Si(001)-(2×1) slab with the remaining surface sites passivated by hydrogen, band of the rock of CH3 bonded to Si (mixed with the wag of SiH2 bonded to C and Ge; the higher in wavenumber of 2 such; 2 modes per cell) at the reacting site after the step SiH3CH3(g) → SiH2CH3* + H* (at the two atoms of one dimer (bare Ge and bare Ge)), cell covering 2.4 square nanometres by r2SCAN+rVV10 (remark: the product may have lower forms) -> ω_harm (lowest mode of the band) 860 cm-1, position of the band's highest-lying mode in the harmonic approximation 882 cm-1
a-SiO2 (4.1 OH/nm²), band of the O-H stretch of weakly hydrogen-bonded OH bonded to Si (3 modes per cell) at the reacting site after the step O-H* + HfCl4 → O-HfCl3* + HCl, cell covering 1.5 square nanometres by r2SCAN+rVV10 (remark: such values missed their lab check in r2SCAN+rVV10; one small patch, and a learned potential made the glass; the product may have lower forms) -> ω_harm (lowest mode of the band) 3721 cm-1, position of the band's highest-lying mode in the harmonic approximation 3763 cm-1, harmonic vibrational frequency for an electric field normal to the surface 3734 cm-1, harmonic wavenumber ν̃ probed by an in-plane electric field 3739 cm-1